amorphous InGaZnO4, O atom (bonded to 2 In and 2 Zn; 2.69 Å from the defect) at an O vacancy holding one H (charge -1; as H on metal; the missing O was bonded to 1 In and 2 Ga; nearest metals Ga at 1.5 Å, Zn at 1.6 Å, Zn at 2.3 Å, Ga at 2.5 Å and Ga at 3.0 Å) by r²SCAN (remark: not checked against measurements; a learned potential made the glass; metals trap two of the electrons, and in HSE06 such forms are almost never as stable as charge +1; without the cell's charged background, about 0.2 eV higher per unit of positive charge; with the core hole its sign may differ) → initial-state O 1s core-level binding energy shift relative to the O average in the defect-free film 0.21 eV, initial-state O 1s core-level shift (CLS) from the same atom's binding energy in the pristine structure 0.12 eV